First-principles data

Mn$_2$SSe$_2$, sheet / r2SCAN+rVV10 / computed E$_g$: 0.0 eV
AgBi (Pmma) / DFT (PBEsol) (remark: doubtful) / optical constant n at 589 nm: 2.384
PbPt$_{10}$Sn (Pmma), superlattice with 2/2 periodicity / DFT (r2SCAN) / E$_{form}$: -0.1 eV/atom
SrAuSnPb (C2/m), 2 + 2 superlattice / DFT (r2SCAN) / E$_{form}$: -0.5 eV/atom